First-principles data

VMo2SiC4 [P3m1]
functional: SevenNet-l3i5 (machine-learned potential)
remark: doubtful: it relaxed to a cell whose proportions differ from the given one's by over 8%
V/N: 11.9 A^3/atom

Nb3S3SeTe2 [Cm]
functional: rVV10
V/N: 23.4 A^3/atom